First-principles data

With BEEF-vdW on rev-vdW-DF2 geometries, we obtain for an ordered monolayer of the phosphonic acid C8H19O3P (R-PO(OH)2 → RPO3H* + ½ H2, R = octyl) on bare Al(111) surface (Γ = 3.63 molecules nm⁻², 1/cell) (remark: not checked against measurements) a work function of the bare surface of 4.29 eV.